molybdenum disilicide (space group I4/mmm, no. 139), randomly placed interstitial H atoms, 12.2 per 100 lattice sites, atoms at rest, averaged over directions / r2SCAN + Kubo-Greenwood on PBEsol geometries (remark: not checked against measurements; may be somewhat high, as the method gives the perfect crystal a resistivity too; the host has few or slow carriers, so it may be off severalfold) / residual resistivity ρ$_0$ 15.4 μΩ cm / specific residual resistivity of the defects ρ$_0$/c 1.3 μΩ cm per % of sites
ruthenium aluminide (space group Pm$\bar{3}$m, no. 221), randomly placed interstitial H atoms, 11.8 per 100 lattice sites, atoms at rest, averaged over directions / LDA + Kubo-Greenwood on PBEsol geometries (remark: not checked against measurements) / residual resistivity ρ$_0$ 8.4 μΩ cm / specific residual resistivity of the defects ρ$_0$/c 0.71 μΩ cm per % of sites
nickel monosilicide (space group Pnma, no. 62), randomly placed Ni atoms on Si sites, 6.2 per 100 lattice sites, or 12% of the Si sites, atoms at rest, averaged over directions / r2SCAN + Kubo-Greenwood on PBEsol geometries (remark: not checked against measurements; many defects may have changed form on relaxing; a cell changed shape, which a film might not allow; not fully relaxed) / residual resistivity ρ$_0$ 93.4 μΩ cm / specific residual resistivity of the defects ρ$_0$/c 15 μΩ cm per % of sites
ditungsten nitride (space group I4$_1$/amd, no. 141), randomly placed Cl atoms on N sites, 3.1 per 100 lattice sites, or 9% of the N sites, atoms at rest, averaged over directions / LDA + Kubo-Greenwood on PBEsol geometries (remark: not checked against measurements; a cell changed shape, which a film might not allow) / residual resistivity ρ$_0$ 87.8 μΩ cm / specific residual resistivity of the defects ρ$_0$/c 28 μΩ cm per % of sites
cobalt aluminide (space group Pm$\bar{3}$m, no. 221), randomly placed Co vacancies, 6.1 per 100 lattice sites, or 12% of the Co sites, atoms at rest, averaged over directions / r2SCAN + Kubo-Greenwood on PBEsol geometries (remark: not checked against measurements) / residual resistivity ρ$_0$ 77.1 μΩ cm / specific residual resistivity of the defects ρ$_0$/c 13 μΩ cm per % of sites
WSi2 (space group I4/mmm), randomly placed interstitial C atoms, 5.8 per 100 lattice sites, atoms at rest, averaged over directions / LDA + Kubo-Greenwood on PBEsol geometries (remark: not checked against measurements; the true value may be far higher, owing to localization; the host has few or slow carriers, so it may be off severalfold; the interstitials may not be on their most stable site; another site could change it twofold or more) / residual resistivity ρ$_0$ 263 μΩ cm / specific residual resistivity of the defects ρ$_0$/c 45 μΩ cm per % of sites
copper (space group Fm$\bar{3}$m, no. 225), randomly placed P atoms on Cu sites, 5.8 per 100 lattice sites, atoms at rest, averaged over directions / LDA + Kubo-Greenwood on PBEsol geometries (remark: not checked against measurements) / residual resistivity ρ$_0$ 32.0 μΩ cm / specific residual resistivity of the defects ρ$_0$/c 5.5 μΩ cm per % of sites
Ru$_2$Al$_3$ (space group I4/mmm, no. 139), antisite disorder, long-range order parameter 0.75, where 1 is ordered and 0 random, atoms at rest, averaged over directions / PBEsol + Kubo-Greenwood (remark: not checked against measurements; the true value may be far higher, owing to localization; run without spin, though such a defect may be magnetic) / residual resistivity ρ$_0$ 285 μΩ cm
tantalum metal (space group Im$\bar{3}$m, no. 229), randomly placed P atoms on Ta sites, 3.0 per 100 lattice sites, atoms at rest, averaged over directions / r2SCAN + Kubo-Greenwood on PBEsol geometries (remark: not checked against measurements) / residual resistivity ρ$_0$ 20.2 μΩ cm / specific residual resistivity of the defects ρ$_0$/c 6.7 μΩ cm per % of sites
ruthenium monosilicide (space group Pm$\bar{3}$m, no. 221), antisite disorder, long-range order parameter 0.51, where 1 is ordered and 0 random, atoms at rest, averaged over directions / LDA + Kubo-Greenwood on PBEsol geometries (remark: not checked against measurements; the true value may be far higher, owing to localization; the lattice partly rebuilt itself on relaxing; a cell changed shape, which a film might not allow) / residual resistivity ρ$_0$ 311 μΩ cm
niobium trialuminide (space group I4/mmm, no. 139), randomly placed interstitial O atoms, D022 structure, 3.1 per 100 lattice sites, atoms at rest, averaged over directions / LDA + Kubo-Greenwood on PBEsol geometries (remark: not checked against measurements; over 15% unsure, as the sampled cells differ; the extrapolation to zero broadening is over 20% unsure; the cells have too few levels near the Fermi level for a sure extrapolation; may be somewhat high, as the method gives the perfect crystal a resistivity too; the host has few or slow carriers, so it may be off severalfold) / residual resistivity ρ$_0$ 224 μΩ cm / specific residual resistivity of the defects ρ$_0$/c 72 μΩ cm per % of sites
scandium trialuminide (space group Pm$\bar{3}$m, no. 221), randomly placed Al vacancies, 2.9 per 100 lattice sites, or 4% of the Al sites, atoms at rest, averaged over directions / LDA + Kubo-Greenwood on PBEsol geometries (remark: not checked against measurements) / residual resistivity ρ$_0$ 29.9 μΩ cm / specific residual resistivity of the defects ρ$_0$/c 10 μΩ cm per % of sites
nickel disilicide (space group Fm$\bar{3}$m, no. 225), randomly placed P atoms on Si sites, 2.9 per 100 lattice sites, or 4% of the Si sites, atoms at rest, averaged over directions / LDA + Kubo-Greenwood on PBEsol geometries (remark: not checked against measurements) / residual resistivity ρ$_0$ 14.9 μΩ cm / specific residual resistivity of the defects ρ$_0$/c 5.1 μΩ cm per % of sites
amorphous Al3Hf, melt-quenched, atoms at rest / r2SCAN + Kubo-Greenwood on PBEsol geometries (remark: this method missed its lab check on glasses; a learned potential made the glass) / residual resistivity ρ$_0$ 138 μΩ cm
Al (space group Fm-3m), randomly placed interstitial O atoms, 2.9 per 100 lattice sites, atoms at rest, averaged over directions / PBEsol + Kubo-Greenwood (remark: not checked against measurements) / residual resistivity ρ$_0$ 8.5 μΩ cm / specific residual resistivity of the defects ρ$_0$/c 2.9 μΩ cm per % of sites
zirconium disilicide (space group Cmcm, no. 63), randomly placed interstitial O atoms, 2.9 per 100 lattice sites, atoms at rest, averaged over directions / PBEsol + Kubo-Greenwood (remark: not checked against measurements; over 15% unsure, as the sampled cells differ; the extrapolation to zero broadening is over 20% unsure) / residual resistivity ρ$_0$ 71.0 μΩ cm / specific residual resistivity of the defects ρ$_0$/c 24 μΩ cm per % of sites
cobalt (space group P6$_3$/mmc, no. 194), randomly placed interstitial N atoms, 3.1 per 100 lattice sites, begun with parallel moments, atoms at rest, averaged over directions, two spin channels in parallel / LDA + Kubo-Greenwood on PBEsol geometries (remark: not checked against measurements; spin mixing could raise it) / residual resistivity ρ$_0$ 22.8 μΩ cm / specific residual resistivity of the defects ρ$_0$/c 7.3 μΩ cm per % of sites
hafnium mononitride (space group Fm$\bar{3}$m, no. 225), randomly placed O atoms on N sites, 12.0 per 100 lattice sites, or 24% of the N sites, atoms at rest, averaged over directions / PBEsol + Kubo-Greenwood (remark: not checked against measurements) / residual resistivity ρ$_0$ 23.1 μΩ cm / specific residual resistivity of the defects ρ$_0$/c 1.9 μΩ cm per % of sites
niobium disilicide (space group P6$_2$22, no. 180), randomly placed interstitial O atoms, 5.8 per 100 lattice sites, atoms at rest, averaged over directions / PBEsol + Kubo-Greenwood (remark: not checked against measurements) / residual resistivity ρ$_0$ 199 μΩ cm / specific residual resistivity of the defects ρ$_0$/c 34 μΩ cm per % of sites
palladium silicide (space group P$\bar{6}$2m, no. 189), antisite disorder, long-range order parameter 0.50, where 1 is ordered and 0 random, atoms at rest, averaged over directions / LDA + Kubo-Greenwood on PBEsol geometries (remark: not checked against measurements; part may come from the host's own distortion; the lattice partly rebuilt itself on relaxing; a cell changed shape, which a film might not allow) / residual resistivity ρ$_0$ 147 μΩ cm
tungsten carbide (space group P$\bar{6}$m2, no. 187), randomly placed O atoms on C sites, 11.8 per 100 lattice sites, or 24% of the C sites, atoms at rest, averaged over directions / PBEsol + Kubo-Greenwood (remark: not checked against measurements) / residual resistivity ρ$_0$ 69.2 μΩ cm / specific residual resistivity of the defects ρ$_0$/c 5.9 μΩ cm per % of sites
ditantalum silicide (space group I4/mcm, no. 140), antisite disorder, long-range order parameter 0.74, where 1 is ordered and 0 random, atoms at rest, averaged over directions / r2SCAN + Kubo-Greenwood on PBEsol geometries (remark: not checked against measurements; spin-orbit coupling, which is left out, would probably raise it) / residual resistivity ρ$_0$ 158 μΩ cm
tantalum monocarbide (space group Fm$\bar{3}$m, no. 225), randomly placed S atoms on C sites, 2.9 per 100 lattice sites, or 6% of the C sites, atoms at rest, averaged over directions / r2SCAN + Kubo-Greenwood on PBEsol geometries (remark: not checked against measurements) / residual resistivity ρ$_0$ 30.9 μΩ cm / specific residual resistivity of the defects ρ$_0$/c 11 μΩ cm per % of sites
Al$_2$Ca (space group Fd$\bar{3}$m, no. 227), antisite disorder, long-range order parameter 0.01, where 1 is ordered and 0 random, atoms at rest, averaged over directions / PBEsol + Kubo-Greenwood (remark: not checked against measurements; the lattice partly rebuilt itself on relaxing; a cell changed shape, which a film might not allow) / residual resistivity ρ$_0$ 149 μΩ cm
zirconium trialuminide (space group I4/mmm, no. 139), randomly placed interstitial O atoms, D023 structure, 2.9 per 100 lattice sites, atoms at rest, averaged over directions / PBEsol + Kubo-Greenwood (remark: not checked against measurements) / residual resistivity ρ$_0$ 84.2 μΩ cm / specific residual resistivity of the defects ρ$_0$/c 29 μΩ cm per % of sites
molybdenum (space group Im$\bar{3}$m, no. 229), randomly placed interstitial N atoms, 3.0 per 100 lattice sites, atoms at rest, averaged over directions / r2SCAN + Kubo-Greenwood on PBEsol geometries (remark: not checked against measurements) / residual resistivity ρ$_0$ 20.1 μΩ cm / specific residual resistivity of the defects ρ$_0$/c 6.7 μΩ cm per % of sites
iridium (space group Fm$\bar{3}$m, no. 225), randomly placed interstitial H atoms, 5.8 per 100 lattice sites, atoms at rest, averaged over directions / LDA + Kubo-Greenwood on PBEsol geometries (remark: not checked against measurements; the extrapolation to zero broadening is over 20% unsure; spin-orbit coupling, which is left out, would probably raise it) / residual resistivity ρ$_0$ 1.3 μΩ cm / specific residual resistivity of the defects ρ$_0$/c 0.23 μΩ cm per % of sites
metallic rhodium (space group Fm$\bar{3}$m, no. 225), randomly placed interstitial H atoms, 2.9 per 100 lattice sites, atoms at rest, averaged over directions / PBEsol + Kubo-Greenwood (remark: not checked against measurements; the extrapolation to zero broadening is over 20% unsure; unreliable and perhaps mostly an artifact, as the method gives even the perfect crystal a sizable resistivity) / residual resistivity ρ$_0$ 0.86 μΩ cm / specific residual resistivity of the defects ρ$_0$/c 0.30 μΩ cm per % of sites
tantalum mononitride (space group Fm$\bar{3}$m, no. 225), randomly placed H atoms on N sites, 2.9 per 100 lattice sites, or 6% of the N sites, atoms at rest, averaged over directions / r2SCAN + Kubo-Greenwood on PBEsol geometries (remark: not checked against measurements; may be somewhat high, as the method gives the perfect crystal a resistivity too; the perfect host distorts too; part may come from the host's own distortion) / residual resistivity ρ$_0$ 65.8 μΩ cm / specific residual resistivity of the defects ρ$_0$/c 23 μΩ cm per % of sites
titanium monocarbide (space group Fm$\bar{3}$m, no. 225), randomly placed Si atoms on Ti sites, 2.9 per 100 lattice sites, or 6% of the Ti sites, atoms at rest, averaged over directions / LDA + Kubo-Greenwood on PBEsol geometries (remark: not checked against measurements; over 15% unsure, as the sampled cells differ; the extrapolation to zero broadening is over 20% unsure; unreliable and perhaps mostly an artifact, as the method gives even the perfect crystal a sizable resistivity; functionals differ widely on it) / residual resistivity ρ$_0$ 19.9 μΩ cm / specific residual resistivity of the defects ρ$_0$/c 6.9 μΩ cm per % of sites